Simulation summary

Crystal  Case  Functional  Remark  Energy of the transition state less that on the clean surface, both relative to the gas [eV]
reaction (CH3)2NNH2* → N(CH3)2* + NH2* on Ru(0001) precovered with 1.3 hfac per nm²  1.59 nm² cell, hfac: hexafluoroacetylacetonate  RPBE//rev-vdW-DF2  the clean surface's cell may differ in width  -0.26
the reaction MoOCl4* → MoOCl3* + Cl* on Si-terminated Mo3Si(110) precovered with 14.8 O per nm²  1.35 nm² cell  optB88-vdW//rev-vdW-DF2  the same calculation in rev-vdW-DF2 missed its lab check on clean surfaces' barriers; the layer has a lower arrangement that the search missed; the surface itself rearranges; the layer rearranges into a higher form than its reference, and a lower one may exist; it binds differently on the clean surface  3.27
the reaction Ni(CH2CHCH2)(Cp)* → Ni(cyclo[CCHCHCHCH])(CH2CHCH2)* + H* on Ni/Si-terminated NiSi(111) precovered with 5.2 Cl per nm²  1.16 nm² cell  r2SCAN+rVV10//rev-vdW-DF2  the same calculation in rev-vdW-DF2 missed its lab check on clean surfaces' barriers; the layer rearranges into a higher form than its reference, and a lower one may exist; the search may have missed a lower arrangement of the layer; it binds differently on the clean surface  1.36
HCOOH* dissociation into HCO* and OH* on Rh(111) with 3.0 preadsorbed PF3 per nm²  A = 1.01 nm²  optB88-vdW//rev-vdW-DF2  the same calculation in rev-vdW-DF2 missed its lab check on clean surfaces' barriers; the barrier may be too high, as the path starts above the reactants' lowest state; the clean surface's value is doubtful  -0.03
the reaction CH3CH(CH3)OH* → CH3CH(CH3)O* + H* on Ir(111) precovered with 3.1 acac per nm²  1.61 nm² cell, acac: acetylacetonate  optB88-vdW//rev-vdW-DF2  the same calculation in rev-vdW-DF2 missed its lab check on clean surfaces' barriers; the layer has a lower arrangement that the search missed; the search may have missed a lower arrangement of the layer; it binds differently on the clean surface; the clean surface's cell may differ in width  0.61
the reaction H2* → 2 H* on Co/Si-terminated CoSi(100) precovered with 13.7 Si per nm²  1.17 nm² cell  r2SCAN+rVV10//rev-vdW-DF2  the same calculation in rev-vdW-DF2 missed its lab check on clean surfaces' barriers; the slab's lower magnetic state isn't used; it binds differently on the clean surface  0.95
the reaction (CH3)3CNH2* → CH3C(CH2)(CH3)NH2* + H* on Mo(110) precovered with 2.3 acac per nm²  1.75 nm² cell, acac: acetylacetonate  r2SCAN+rVV10//rev-vdW-DF2  the same calculation in rev-vdW-DF2 missed its lab check on clean surfaces' barriers; the layer has a lower arrangement that the search missed; the clean surface's cell may differ in width  0.55
the reaction SiH3CH3* → CH3* + SiH3* on Si-terminated C54-TiSi2(111) precovered with 8.8 Si per nm²  1.36 nm² cell  r2SCAN+rVV10//rev-vdW-DF2  the same calculation in rev-vdW-DF2 missed its lab check on clean surfaces' barriers; it binds differently on the clean surface  0.98
reaction Ti(N(CH3)2)2Cl2* → Ti(N(CH3)2)2Cl* + Cl* on Al-terminated γ-TiAl(110) precovered with 7.3 CH3 per nm²  A = 1.37 nm²  optB88-vdW//rev-vdW-DF2  the same calculation in rev-vdW-DF2 missed its lab check on clean surfaces' barriers; the barrier may be far too high, as the path may not begin at the reactant's lowest pose; the surface itself rearranges; counts from the reactant's rearranged layer; it binds differently on the clean surface  2.00
reaction Co(tmeda)Cl2* → Co(tmeda)Cl* + Cl* on Si-terminated CoSi2(111) precovered with 6.1 Co per nm²  1.49 nm² cell, tmeda: tetramethylethylenediamine  optB88-vdW//rev-vdW-DF2  the same calculation in rev-vdW-DF2 missed its lab check on clean surfaces' barriers; the saddle has no imaginary mode on a rigid slab; the clean surface was searched harder than the layer; the clean surface's value is doubtful; it binds differently on the clean surface  -0.36
SiCl3OH* splitting into SiCl3* and OH* on the (112) facet of tetragonal WSi2, Si-terminated, with 12.9 O per nm² preadsorbed  A = 1.24 nm²  optB88-vdW//rev-vdW-DF2  the same calculation in rev-vdW-DF2 missed its lab check on clean surfaces' barriers; the surface itself rearranges; may include a further rebuilding of the surface; only an estimate, as no saddle converged; it binds differently on the clean surface; the clean surface's value is doubtful  0.47
reaction Cu(P(CH3)3)(acac)* → Cu(P(CH3)3)* + acac* on Al-terminated θ-CuAl2(001) precovered with 21.9 Cu per nm²  1.83 nm² cell, acac: acetylacetonate  RPBE//rev-vdW-DF2  the saddle has no imaginary mode on a rigid slab; the surface itself rearranges; counts from the reactant's rearranged layer; the layer is metastable; the clean surface's value is doubtful  1.49